DFT results

## YRuIn in P-62m
r²SCAN results
electrons per atom (filled shells, In 5p): 2.0
band centre from the Fermi level (filled shells, In 5p): -2.69 eV